First-principles data

Compound & Symmetry & Functional & Remark & ρ_ph along the a axis at 373 K [μΩ-cm] & b-axis phonon-limited resistivity at 373 K [μΩ-cm] & Phonon-limited electrical resistivity along c at 373 K [μΩ-cm] & Direction-averaged phonon-limited resistivity at 373 K [μΩ-cm] \\
\hline
Pd₃Be & Cmcm, no. 63 & r2SCAN + SOC + Boltzmann transport & the same calculation in r2SCAN missed its lab check & 4.98 & 7.67 & 10.4 & 7.02 \\